At the r2SCAN level, SrCaNd₂Co₄ (No. 25) shows a formation energy of 0.12 eV atom⁻¹.
According to r²SCAN+U, Zn₂Ti₂O₅ (No. 36) has a formation energy of -2.54 eV atom⁻¹.
According to r²SCAN+U, MnOF (No. 31) has a formation energy of -2.32 eV atom⁻¹.
According to r2SCAN, Ti₃CrCo₆Si₂ (No. 156) has a formation energy of -0.41 eV atom⁻¹.
At the r2SCAN level, cristobalite SiO₂ (No. 92) shows a formation energy of -3.02 eV atom⁻¹. In the lab, SiO2 (P41212) shows a formation enthalpy of -909.5 kJ/mol, or -3.142 eV/atom (α-cristobalite, 298 K).
At the r2SCAN level, SrBeSi₅ (No. 14) shows a formation energy of -0.14 eV atom⁻¹.
At the r2SCAN level, Fe₂Nb₄O₁₃ (No. 65) shows a formation energy of -2.50 eV atom⁻¹.
At the r2SCAN level, Hf6V2Ge (I4/mcm) shows a formation energy of -0.09 eV atom⁻¹.